compound  case  functional  shortest bond length of Y at its most favourable position at the domain wall [Å]  Y Bader charge at the energetically favored wall site [e]  shortest Y bond length in the preferred domain [Å]  Bader partial charge of the yttrium atom in its preferred domain [e]
Y substituting for Hf at the 180° domain wall on (010) in ferroelectric orthorhombic (Pca2_1) HfO2  tetragonal order retained and polar layers in registry across the DW, defect charge -1, site (0, 0, 0) of the nonpolar reference cell, 1 defect/53 Å² of DW  r²SCAN+rVV10  2.15  2.25  2.15  2.25
substitutional Y on the Hf site with a paired O vacancy at the 180° domain boundary on the (100) plane in polar Pca2₁ Hf0.5Zr0.5O2  DW with tetragonal motif retained and polar layers lined up, [001] layered cation order, net defect charge +1 e, frac. coords (0, 0, 0) and (0.25, -0.25, -0.25) in the nonpolar parent, O site (CN 3), 51 Å² of DW per defect  r²SCAN+rVV10  2.17  2.24  2.19  2.22